Calculated properties

tetragonal Cu2 Sc3 Zn1 (#123) was studied in r²SCAN, where its V/N equals 17.5 A^3/atom. Within r²SCAN, orthorhombic Cu1 Mg1 Sn2 (#63) is found to have a V/N of 21.3 A^3/atom. tetragonal ordered Ba0.5Sr0.5AuSF (#99) was studied in LDA, where its V/N equals 18.4 A^3/atom. Ni3AgSn2Sb (Cm) was studied in SevenNet-l3i5 (machine-learned potential), where its V/N equals 17.7 A^3/atom. Within r²SCAN, CoAu5In2Bi2 (P3m1) (at 0.5 GPa) is found to have a V/N of 21.7 A^3/atom. monoclinic Hf1 O6 Pt1 Sr2 (#12) was studied in r²SCAN, where its V/N equals 13.0 A^3/atom. Within GGA-PBEsol, monoclinic Ag5 Au2 (#12) (+1% biaxial strain in the (100) plane) is found to have a V/N of 16.8 A^3/atom. Sr2PtPd3Ga4 (P-4m2) was studied in GGA-PBEsol, where its V/N equals 19.6 A^3/atom.